## pristine (010) facet of Pnma NiSi (smallest lattice constant b), surface Ni atom (bonded to H and 4 Si, and to Si of the adsorbate; 0.1 Å above the adsorbate-free surface's top heavy atom) beside reacted SiH3Cl (split into SiH3 (on Ni and Si) and Cl (on Si)), surface coverage 0.89 nm⁻²
RPBE ΔSCF on r²SCAN+rVV10 geometries results
remark: its lab check passed, but had no case like this; the thin slab distorts; the surface is metastable, as it has a lower form; other products may be lower
EB(Ni 2p3/2) − EB(substrate Ni 2p3/2): -0.45 eV